DFT results

compound	symmetry	theory	ΔE_f [eV atom⁻¹]
LaLuO₃	R-3c, no. 167	GGA-PBEsol	-3.5
Ag₃In	P-6m2, no. 187	PET-MAD-S 1.6 (machine-learned potential)	0.0